[ωB97M-V//r2SCAN+rVV10] SiOCH, modeled as methylated amorphous SiO₂ with 2.8 Si-CH₃ and 1.4 OH per nm², reaction CF3COOH → C2HO2F3(CH3)* (in which the surface's Si-C bond parts, with what it took from the surface in brackets), supercell area of 1.45 nm² (remark: not checked against measurements; one patch of a glass that a learned potential made; the slab may have a lower form): reaction energy (from the separated reactants to the adsorbed products) = -1.75 eV
[LAK on r2SCAN geometries] amorphous InGaZnO₄ with a low mass density of 5.24 g cm⁻³, In atom (bonded to 5 O at 2.04 to 2.34 Å), pristine, quenched model 8 (remark: such values missed their lab check, which had only other elements; a learned potential made the glass): quadrupole coupling C_Q of ¹¹⁵In = -322 MHz
[RPBE//r2SCAN+rVV10] Si(001)-2×1 with H termination, reaction SiH3CH3(g) + H* → SiH2CH3* + H2(g) (exchange with a surface group; the two bonds swap partners) at a surface Ge atom next to Si, simulation cell of area 2.36 nm² (remark: not checked against measurements): activation barrier (from the adsorbed state) = 1.94 eV, transition-state energy (relative to the separated reactants) = 2.15 eV, overall barrier (largest rise from any state to a later one, desorption included) = 2.15 eV
[RPBE//rev-vdW-DF2] MoOI₄* → MoOI₃* + I* on Mo(321): activation barrier from the adsorbed reactant = 0.21 eV, energy of the transition state relative to the gas-phase reactant = -5.64 eV
[ωB97M-V/SMD//B3LYP-D4] H₃PO₄-assisted hydrolysis of the Si–O bond in the silicon oxynitride cluster model Si(NH₂)(OH)₂-OSiH₃ in aqueous solution, explicit solvation by 3 further H2O, 1 mol dm⁻³ etchant, by an associative mechanism (remark: this method missed its lab check; probably overstates the barrier, as another protonated group would leave first): gas-phase electronic part of the Gibbs energy barrier at 25 °C = 185.8 kJ/mol, continuum solvation part of the Gibbs energy barrier at 25 °C = -124.0 kJ/mol, zero-point part of the Gibbs energy barrier at 25 °C = -5.3 kJ/mol, thermal enthalpy part of the Gibbs energy barrier at 25 °C = 0.3 kJ/mol, entropic (-TΔS) part of the Gibbs energy barrier at 25 °C = -1.3 kJ/mol
[DD-PBE0 on HSE06 geometries] beta-silicon nitride, Y_{Si}, charge +1, spin 1, about Cs symmetry, nucleus: Y with 7 N at 2.20 to 2.91 Å, part of the defect, 4.05 Å from the atom with the most spin (remark: the isotropic part lacks core polarization): isotropic ⁸⁹Y hyperfine coupling a = 0.20 MHz, axial ⁸⁹Y hyperfine coupling b (A∥ = a + 2b) = -0.08 MHz
[rev-vdW-DF2 on r2SCAN+rVV10 geometries] a-SiCN:H with 21 at.% H (modeled as Si₄₆N₃₂C₂₆H₂₈), one triplet O2 molecule, most stable site in a single supercell, center 2.15 Å from the nearest unperturbed host atom, shortest guest–host distance d(O–H) = 2.10 Å (remark: not checked against measurements; the glass is a bond-switching model; the search can miss sites where the gas takes an electron or reacts; for the intact gas, which may also react with the glass): solution energy (from the free gas, negative if bound) = -0.04 eV
[HSE06 on r2SCAN geometries] indium-doped silicon (Fd-3m) with a substitutional dopant concentration of 7.7×10²⁰ cm⁻³ (1.56 at.%), periodic dopants in the neutral charge state, lattice vectors of the r2SCAN-relaxed undoped host, spin-orbit effects omitted (remark: this method missed its lab check): theoretical change in the band gap (undoped host with as many holes in jellium) = -0.007 eV, optical effective mass (undoped host with as many holes in jellium) = 0.367 m_e, unscreened plasma energy (undoped host with as many holes in jellium) = 1.70 eV
[DD-r2SCAN] monoclinic ZrO2 [P21/c], vacancy of Zr, net spin 0 μB at charge 0 and 1 μB at charge -1 (remark: a lower electronic state was found; one vibration describes it poorly; the host also self-traps holes; such barriers missed their lab check, and real ones can be far lower): classical capture barrier from the configuration-coordinate curves (hole capture at charge -1) = 0.03 eV
[PBEsol + Boltzmann transport with a constant relaxation time] Ni3N [P6322], r2SCAN structure (remark: the same calculation in r2SCAN missed its lab check on Hall coefficients for a constant mean free path; so anisotropic that a polycrystal's value can lie far from the mean): ordinary weak-field Hall coefficient at 295 K (negative if electron-like) (field along a) = 0.359 ×10⁻¹⁰ m³/C, ordinary weak-field Hall coefficient at 295 K (negative if electron-like) (field along c) = 5.20 ×10⁻¹⁰ m³/C, ordinary weak-field Hall coefficient at 295 K (negative if electron-like) (averaged over directions) = 1.97 ×10⁻¹⁰ m³/C
[PBE0-D3(BJ)/SMD//B3LYP-D4 with 12 explicit outer waters] reaction of [GeF(OH)₅]²⁻ with HF in water to give [GeF₂(OH)₄]²⁻ and H₂O (remark: not checked against measurements, and ωB97M-V/SMD's mean absolute error on binding constants is 1.8 log units): log10 of the equilibrium constant at 25 °C = 5.8
[rev-vdW-DF2] single S vacancy in suspended monolayer 2H-WS₂ subjected to 2% equibiaxial tension (remark: not checked against measurements): formation energy when neutral (from α-S) = 3.27 eV, formation energy when neutral (W-rich) = 2.04 eV, formation energy when neutral (S-rich) = 3.27 eV